Relaxed structures from a DFT study of Os on Zr's site at the I2 stacking fault on (0001) in Zr (P63/mmc)

They can include metastable forms and reference structures, such as a clean host or a free molecule. Learned potentials proposed many of the starting structures, and made any amorphous part.

A guest at one site (OsZr119), relaxed in r2SCAN:
120
Lattice="9.7341 -5.62 0 0 11.24 0 -1.6224 -0.9367 25.819" pbc="T T T"
Zr 8.146 -2.817 -0.003
Zr 1.634 8.463 -0.003
Zr 3.262 0.092 0.144
Zr 1.711 2.779 0.144
Zr 6.428 -3.775 2.538
Zr 4.912 -0.994 2.534
Zr 8.142 -0.949 2.537
Zr 8.053 4.649 2.545
Zr 1.595 4.751 2.534
Zr -0.055 7.454 2.538
Zr 3.249 7.526 2.537
Zr 1.531 -0.893 2.557
Zr -0.008 1.772 2.557
Zr 6.313 1.797 2.555
Zr 4.713 4.568 2.555
Os 3.523 2.034 3.071
Zr 3.248 0.069 4.965
Zr 1.684 2.779 4.965
Zr 8.109 -2.812 5.076
Zr 6.525 -0.026 5.101
Zr 8.097 2.786 5.081
Zr 6.461 5.62 5.081
Zr 3.24 5.664 5.101
Zr 1.619 8.428 5.076
Zr 4.86 -2.803 5.155
Zr -0.05 -0.029 5.153
Zr 4.879 2.817 5.232
Zr 0.003 5.611 5.155
Zr 6.539 -3.77 7.692
Zr 1.677 -0.974 7.678
Zr 8.059 -0.973 7.709
Zr 4.848 -0.862 7.681
Zr 3.152 1.82 7.701
Zr 6.567 1.826 7.727
Zr -0.006 1.939 7.678
Zr 1.678 4.63 7.681
Zr 8.04 4.642 7.698
Zr 4.864 4.774 7.727
Zr 0.005 7.549 7.692
Zr 3.187 7.466 7.709
Zr 4.865 -2.811 10.237
Zr 0.004 0.002 10.225
Zr 4.863 2.808 10.235
Zr -0.002 5.619 10.237
Zr 8.111 -2.818 10.318
Zr 3.239 -0.01 10.302
Zr 6.483 -0.01 10.319
Zr 1.611 2.81 10.302
Zr 8.108 2.807 10.317
Zr 3.233 5.619 10.319
Zr 6.485 5.618 10.317
Zr 1.615 8.434 10.318
Zr 8.132 -4.686 12.884
Zr 3.262 -1.874 12.881
Zr 6.484 -1.879 12.888
Zr 1.616 0.933 12.878
Zr 8.13 0.934 12.887
Zr 4.874 0.954 12.877
Zr 3.263 3.744 12.877
Zr 6.481 3.742 12.883
Zr 0.008 3.762 12.881
Zr 1.614 6.555 12.888
Zr 4.874 6.574 12.887
Zr 0.008 9.386 12.884
Zr 6.502 -3.747 15.482
Zr 1.633 -0.932 15.481
Zr 4.873 -0.93 15.475
Zr 8.121 -0.933 15.478
Zr 0.01 1.88 15.481
Zr 3.249 1.876 15.474
Zr 6.498 1.875 15.481
Zr 1.632 4.686 15.475
Zr 4.873 4.69 15.481
Zr 8.117 4.686 15.475
Zr 0.006 7.505 15.482
Zr 3.252 7.5 15.478
Zr 8.121 -4.688 18.074
Zr 3.246 -1.876 18.075
Zr 6.5 -1.866 18.065
Zr 1.633 0.943 18.078
Zr 4.865 0.945 18.065
Zr 8.118 0.931 18.076
Zr -0.002 3.749 18.075
Zr 3.251 3.741 18.065
Zr 6.505 3.756 18.07
Zr 1.634 6.562 18.065
Zr 4.866 6.565 18.076
Zr 0.001 9.378 18.074
Zr 6.503 -3.749 20.642
Zr 4.868 -0.935 20.63
Zr 6.495 1.877 20.642
Zr 1.624 4.684 20.63
Zr 4.873 4.687 20.642
Zr 0.004 7.506 20.642
Zr 1.627 -0.925 20.668
Zr 8.122 -0.935 20.664
Zr 0.012 1.872 20.668
Zr 3.236 1.868 20.662
Zr 8.123 4.69 20.665
Zr 3.252 7.502 20.664
Zr 6.473 -1.882 23.203
Zr 3.216 -1.83 23.247
Zr 4.876 0.948 23.209
Zr 8.123 0.96 23.239
Zr 0.023 3.7 23.247
Zr 3.259 3.749 23.209
Zr 6.488 3.746 23.223
Zr 1.607 6.547 23.203
Zr 4.893 6.555 23.239
Zr 8.138 -4.645 23.251
Zr 1.601 0.925 23.32
Zr 0.047 9.37 23.251
Zr 3.251 -3.722 25.761
Zr 4.903 -0.947 25.764
Zr 3.236 1.868 25.79
Zr 6.469 1.859 25.807
Zr -1.598 4.677 25.761
Zr 1.631 4.72 25.764
Zr 4.844 4.673 25.807
Zr 8.097 4.675 25.777

A guest at one site (OsZr119), relaxed in r2SCAN:
120
Lattice="9.7341 -5.62 0 0 11.24 0 -1.6224 -0.9367 25.819" pbc="T T T"
Zr 0.017 0.01 0.016
Zr 3.244 -0.003 0.008
Zr 1.619 2.811 0.008
Zr 8.101 -0.951 2.543
Zr 3.227 7.492 2.543
Zr 6.514 -3.753 2.586
Zr 1.658 -0.929 2.618
Zr 4.854 -0.905 2.586
Zr 0.025 1.901 2.618
Zr 3.246 1.875 2.603
Zr 6.518 1.873 2.555
Zr 1.643 4.657 2.586
Zr 4.881 4.709 2.555
Zr 8.105 4.68 2.591
Zr 0.006 7.519 2.586
Zr 4.869 -2.803 5.092
Zr 6.534 -0.004 5.118
Zr 4.888 2.822 5.062
Zr 0.007 5.619 5.092
Zr 3.263 5.661 5.118
Zr 8.129 -2.793 5.165
Zr -0.032 -0.018 5.157
Zr 8.089 2.789 5.182
Zr 6.459 5.611 5.182
Zr 1.645 8.438 5.165
Zr 3.316 0.113 5.321
Zr 1.756 2.816 5.321
Zr 6.374 -3.825 7.719
Zr 4.896 -1.115 7.708
Zr 1.514 -0.956 7.699
Zr 8.064 -0.91 7.724
Os 2.738 1.581 7.701
Zr 5.929 1.7 7.733
Zr -0.071 1.79 7.699
Zr 4.437 4.285 7.733
Zr 7.927 4.577 7.726
Zr 1.482 4.798 7.708
Zr -0.126 7.433 7.719
Zr 3.244 7.44 7.724
Zr 3.313 0.098 10.072
Zr 1.741 2.821 10.072
Zr 8.143 -2.822 10.26
Zr -0.037 -0.021 10.262
Zr 6.513 -0.015 10.327
Zr 8.097 2.772 10.263
Zr 3.243 5.648 10.327
Zr 6.449 5.627 10.263
Zr 1.627 8.464 10.26
Zr 4.879 -2.811 10.352
Zr 4.899 2.829 10.398
Zr 0.005 5.632 10.352
Zr 3.265 -1.832 12.828
Zr 1.667 0.963 12.762
Zr 0.045 3.745 12.828
Zr 8.124 -4.684 12.867
Zr 6.537 -1.878 12.895
Zr 4.874 0.918 12.884
Zr 8.115 0.966 12.908
Zr 3.232 3.763 12.884
Zr 6.503 3.755 12.892
Zr 4.894 6.545 12.908
Zr 1.642 6.601 12.895
Zr 0.005 9.378 12.867
Zr 1.639 -0.909 15.431
Zr 0.032 1.875 15.431
Zr 6.516 -3.746 15.483
Zr 4.885 -0.941 15.466
Zr 8.143 -0.938 15.467
Zr 3.243 1.873 15.452
Zr 6.49 1.878 15.48
Zr 1.628 4.702 15.466
Zr 4.871 4.682 15.48
Zr 8.128 4.693 15.474
Zr 0.013 7.517 15.483
Zr 3.259 7.522 15.467
Zr 1.627 0.94 18.045
Zr 8.127 -4.671 18.061
Zr 3.249 -1.86 18.051
Zr 6.5 -1.865 18.064
Zr 4.876 0.943 18.063
Zr 8.125 0.941 18.066
Zr 0.014 3.744 18.051
Zr 3.255 3.752 18.063
Zr 6.503 3.755 18.067
Zr 1.634 6.562 18.064
Zr 4.877 6.566 18.066
Zr 0.018 9.375 18.061
Zr 6.5 -3.741 20.645
Zr 1.631 -0.927 20.64
Zr 4.877 -0.933 20.639
Zr 8.121 -0.934 20.638
Zr 0.012 1.876 20.64
Zr 3.249 1.876 20.636
Zr 6.498 1.881 20.643
Zr 1.63 4.691 20.639
Zr 4.878 4.688 20.643
Zr 8.121 4.689 20.64
Zr 0.01 7.5 20.645
Zr 3.252 7.501 20.638
Zr 8.122 -4.685 23.23
Zr 3.244 -1.871 23.226
Zr 6.498 -1.868 23.229
Zr 1.63 0.942 23.234
Zr 4.871 0.945 23.22
Zr 8.12 0.936 23.228
Zr 0.001 3.746 23.226
Zr 3.254 3.746 23.22
Zr 6.507 3.757 23.235
Zr 1.631 6.562 23.229
Zr 4.87 6.565 23.228
Zr 0.003 9.377 23.23
Zr 6.507 -3.758 25.807
Zr 3.26 -3.739 25.814
Zr 4.861 -0.933 25.794
Zr 3.249 1.876 25.809
Zr 6.498 1.875 25.806
Zr -1.608 4.694 25.814
Zr 1.622 4.677 25.794
Zr 4.872 4.69 25.806
Zr -0.001 7.515 25.807

A guest at one site (OsZr119), relaxed in r2SCAN:
120
Lattice="9.7341 -5.62 0 0 11.24 0 -1.6224 -0.9367 25.819" pbc="T T T"
Zr 3.284 1.896 2.544
Zr 6.541 -3.735 2.577
Zr 1.667 -0.92 2.564
Zr 4.921 -0.907 2.572
Zr 8.148 -0.919 2.575
Zr 0.037 1.903 2.564
Zr 6.549 1.896 2.581
Zr 1.676 4.715 2.572
Zr 4.916 4.724 2.581
Zr 8.139 4.699 2.595
Zr 0.036 7.532 2.577
Zr 3.279 7.516 2.575
Zr 4.927 -2.788 5.145
Zr 3.309 0.033 5.118
Zr 1.684 2.848 5.118
Zr 4.945 2.855 5.119
Zr 0.049 5.66 5.145
Zr 8.173 -2.76 5.161
Zr 0.058 0.033 5.158
Zr 6.569 0.05 5.177
Zr 8.181 2.876 5.2
Zr 6.582 5.647 5.2
Zr 3.329 5.664 5.177
Zr 1.696 8.457 5.161
Zr 3.405 1.966 7.633
Zr 4.973 -0.916 7.699
Zr 1.678 -0.807 7.687
Zr 0.14 1.856 7.687
Zr 1.693 4.764 7.699
Zr 6.546 -3.7 7.75
Zr 8.23 -0.939 7.777
Zr 6.586 1.938 7.78
Zr 4.972 4.735 7.78
Zr 0.069 7.519 7.75
Zr 3.302 7.597 7.777
Zr 8.314 4.8 7.948
Os -0.035 -0.021 10.189
Zr 3.345 0.036 10.189
Zr 1.704 2.879 10.189
Zr 8.358 -3.143 10.307
Zr 4.941 -2.827 10.345
Zr 6.593 -0.093 10.318
Zr 4.889 2.823 10.318
Zr 0.023 5.692 10.345
Zr 3.217 5.756 10.318
Zr 1.457 8.809 10.307
Zr 8.064 2.802 10.382
Zr 6.459 5.582 10.382
Zr 1.316 0.759 12.425
Zr 4.737 0.85 12.836
Zr 3.105 3.677 12.836
Zr 7.98 -4.769 12.924
Zr 3.2 -1.935 12.88
Zr 6.461 -1.945 12.868
Zr -0.076 3.738 12.88
Zr 1.546 6.568 12.868
Zr -0.14 9.295 12.924
Zr 7.992 0.883 12.959
Zr 6.334 3.657 12.981
Zr 4.761 6.48 12.959
Zr 1.562 -0.935 15.393
Zr -0.028 1.82 15.393
Zr 3.129 1.806 15.372
Zr 6.445 -3.789 15.479
Zr 4.824 -0.989 15.463
Zr 8.057 -1.011 15.493
Zr 6.39 1.823 15.498
Zr 4.774 4.622 15.498
Zr 8.03 4.636 15.505
Zr 1.556 4.672 15.463
Zr -0.059 7.476 15.479
Zr 3.153 7.482 15.493
Zr 1.577 0.91 18.003
Zr 4.799 0.911 18.045
Zr 3.189 3.7 18.045
Zr 8.079 -4.7 18.055
Zr 3.189 -1.895 18.055
Zr 6.433 -1.899 18.069
Zr 8.059 0.908 18.063
Zr -0.046 3.709 18.055
Zr 6.443 3.72 18.095
Zr 1.572 6.52 18.069
Zr 4.816 6.525 18.063
Zr -0.031 9.346 18.055
Zr 6.468 -3.765 20.637
Zr 8.093 -0.952 20.638
Zr 1.601 -0.943 20.625
Zr 4.843 -0.946 20.64
Zr -0.016 1.858 20.625
Zr 3.219 1.858 20.616
Zr 6.462 1.853 20.642
Zr 1.602 4.667 20.64
Zr 4.837 4.669 20.642
Zr 8.093 4.672 20.644
Zr -0.026 7.484 20.637
Zr 3.223 7.484 20.638
Zr 8.112 -4.686 23.221
Zr 3.244 -1.876 23.222
Zr 6.49 -1.873 23.225
Zr 1.624 0.937 23.211
Zr 4.862 0.937 23.222
Zr 8.11 0.933 23.223
Zr -0.003 3.747 23.222
Zr 3.243 3.742 23.222
Zr 6.49 3.747 23.232
Zr 1.623 6.557 23.225
Zr 4.863 6.556 23.223
Zr -0.002 9.368 23.221
Zr 3.27 -3.733 25.813
Zr 6.509 -3.735 25.802
Zr -1.6 -0.924 25.813
Zr 1.647 -0.925 25.796
Zr 4.891 -0.921 25.81
Zr 0.023 1.888 25.796
Zr 3.272 1.889 25.803
Zr 6.513 1.887 25.813
Zr -1.598 4.698 25.813
Zr 1.648 4.696 25.81
Zr 4.891 4.696 25.813
Zr 0.02 7.504 25.802
